{"formula": "0.25 ML O(hcp)/Ru(0001)-(2×2)", "case": "surface Ru atom (bonded to O and 9 Ru, and to C and W of the adsorbate; 1.1 Å below the adsorbate-free surface's top heavy atom; one of 2 alike) beside reacted W(CO)6 (split into C5O5W (on Ru) and CO (on Ru)), coverage 0.99 per nm²", "xc": "r²SCAN on r²SCAN+rVV10 geometries", "remark": "other products may be lower", "ground-state QTAIM charge of Ru [e]": 0.18, "Bader charge of Ru with the core hole (hole charge included) [e]": -0.12}